DFT results

## NiScON in P4/mmm
r2SCAN results
mean phonon frequency (Ni): 186 cm-1
mean phonon frequency (Sc): 288 cm-1
mean phonon frequency (O): 378 cm-1
mean phonon frequency (N): 501 cm-1

## Cu2ZnSiTeS3 in Cm
r2SCAN results
mean phonon frequency (Cu): 118 cm-1
mean phonon frequency (Zn): 136 cm-1
mean phonon frequency (Si): 357 cm-1
mean phonon frequency (Te): 129 cm-1
mean phonon frequency (S): 272 cm-1

## Ba3CaIr2O9 in C2/c
r2SCAN results
mean phonon frequency: 290 cm-1
Debye temperature of the mean phonon frequency: 557 K
widest phonon gap: 123 cm-1
zero point energy: 54.0 meV/atom
isochoric specific heat at 298 K: 0.314 J/(g K)

## ZnFe(CO3)2 in P-1
r2SCAN+U results
mean phonon frequency (Zn): 164 cm-1
mean phonon frequency (Fe): 199 cm-1
mean phonon frequency (C): 1014 cm-1
mean phonon frequency (O): 534 cm-1

## ordered Mg0.25Cd0.75O in Cmmm
r2SCAN results
mean phonon frequency (Mg): 257 cm-1
mean phonon frequency (Cd): 137 cm-1
mean phonon frequency (O): 344 cm-1

## ZrTeSe4 in P2/m
r2SCAN+rVV10 results
mean phonon frequency (Zr): 137 cm-1
mean phonon frequency (Te): 106 cm-1
mean phonon frequency (Se): 134 cm-1

## Cs2P2Se6 in Immm
r2SCAN+rVV10 results
mean phonon frequency (Cs): 58 cm-1
mean phonon frequency (P): 368 cm-1
mean phonon frequency (Se): 124 cm-1

## MgGaF5 in P2_12_12_1
r2SCAN results
mean phonon frequency (Mg): 335 cm-1
mean phonon frequency (Ga): 252 cm-1
mean phonon frequency (F): 325 cm-1

## SrAl2P2 in P6_3/mmc
r2SCAN results
mean phonon frequency (Sr): 124 cm-1
mean phonon frequency (Al): 272 cm-1
mean phonon frequency (P): 265 cm-1

## BaBe2(BO3)2 in Fddd
r2SCAN results
mean phonon frequency (Ba): 92 cm-1
mean phonon frequency (Be): 679 cm-1
mean phonon frequency (B): 928 cm-1
mean phonon frequency (O): 524 cm-1

## BaPt in P6_3/mmc
r2SCAN results
mean phonon frequency (Ba): 82 cm-1
mean phonon frequency (Pt): 75 cm-1

## RbMg(CO3)F in P-62m
r2SCAN results
mean phonon frequency (Rb): 86 cm-1
mean phonon frequency (Mg): 335 cm-1
mean phonon frequency (C): 1020 cm-1
mean phonon frequency (O): 491 cm-1
mean phonon frequency (F): 263 cm-1

## K3ScSi2O7 in P6_3/mmc
r2SCAN results
mean phonon frequency (K): 146 cm-1
mean phonon frequency (Sc): 284 cm-1
mean phonon frequency (Si): 596 cm-1
mean phonon frequency (O): 456 cm-1

## LiF (lithium fluoride)
r2SCAN results
mean phonon frequency (Li): 391 cm-1
mean phonon frequency (F): 281 cm-1

## CaAs2O6 in P-31m
r2SCAN results
mean phonon frequency (Ca): 208 cm-1
mean phonon frequency (As): 322 cm-1
mean phonon frequency (O): 513 cm-1

## WMoTe2S2 in P-6m2
r2SCAN+rVV10 results
mean phonon frequency (W): 155 cm-1
mean phonon frequency (Mo): 216 cm-1
mean phonon frequency (Te): 145 cm-1
mean phonon frequency (S): 312 cm-1

## BaRuIrO6 in P312
r2SCAN results
mean phonon frequency (Ba): 86 cm-1
mean phonon frequency (Ru): 264 cm-1
mean phonon frequency (Ir): 192 cm-1
mean phonon frequency (O): 436 cm-1

## CaSc3(BO3)4 in R32
r2SCAN results
mean phonon frequency (Ca): 155 cm-1
mean phonon frequency (Sc): 242 cm-1
mean phonon frequency (B): 849 cm-1
mean phonon frequency (O): 467 cm-1

## double perovskite NaPr2IrO6
r2SCAN results
mean phonon frequency (Na): 266 cm-1
mean phonon frequency (Pr): 129 cm-1
mean phonon frequency (Ir): 194 cm-1
mean phonon frequency (O): 409 cm-1

## NiMnO2F2 in P2/c
r2SCAN+U results
mean phonon frequency (Ni): 229 cm-1
mean phonon frequency (Mn): 346 cm-1
mean phonon frequency (O): 500 cm-1
mean phonon frequency (F): 320 cm-1

## Te2O5 in P21
r2SCAN results
mean phonon frequency (Te): 218 cm-1
mean phonon frequency (O): 450 cm-1

## Ba4Mn2O7 in Cmce
r2SCAN+U results
mean phonon frequency (Ba): 109 cm-1
mean phonon frequency (Mn): 283 cm-1
mean phonon frequency (O): 343 cm-1

## Pd(AsF6)2 in P-1
r2SCAN+rVV10 results
mean phonon frequency (Pd): 156 cm-1
mean phonon frequency (As): 344 cm-1
mean phonon frequency (F): 359 cm-1

## LaRh2P2 in P4/nmm
r2SCAN results
mean phonon frequency (La): 121 cm-1
mean phonon frequency (Rh): 150 cm-1
mean phonon frequency (P): 279 cm-1